- tetragonal SrCd2SnSi (space group I4mm, No. 107): DFT (PBEsol) ħω_p (directional average) 4.195 eV, ħω_p,ab 4.173 eV, c-axis unscreened plasma energy 4.236 eV, direction-averaged ρλ 18.85 10⁻¹⁶ Ω m², (ρλ)_ab 20.16 10⁻¹⁶ Ω m², ρλ along the c-axis 16.68 10⁻¹⁶ Ω m²